First-principles data

Within AM05, an In substitutional on Al (InAl) in cubic AlAg [Fd-3m] (substituted fraction x = 1/16) (remark: doubtful: it includes the strain energy of another functional's geometry) is found to have a ΔE_sub of 0.38 eV.

A Ge substitutional on Al (GeAl) in inverse Heusler AlCoFe₂ (substituted fraction x = 1/8) was studied in SevenNet-l3i5 (machine-learned potential), where its ΔE_sub equals 0.52 eV.